Computed values

scheelite-type BaMoO4 (I41/a), Ga substituting for Mo, 12.5% Ga by DFT-r2SCAN -> total spin moment per cell 3 Bohr magnetons, maximum spin magnetic moment on a single atom 0.637 Bohr magnetons
ordered Mg0.125Cd0.875Te (Fmm2), V(Te) (q = 0) defect (site 1 of 4), 32-atom cell, chemical potentials of the pure elements by DFT-PBEsol -> formation energy 2.60 eV
zinc-blende magnesium selenide, Rh(Mg) defect, substitution level 1/27 by DFT-r2SCAN -> total spin moment per cell 3.001 Bohr magnetons, maximum spin magnetic moment on a single atom 1.814 Bohr magnetons
Ag2Cu3Al2 (C2/m) by DFT-PBEsol -> atomic volume 13.8 Å³ per atom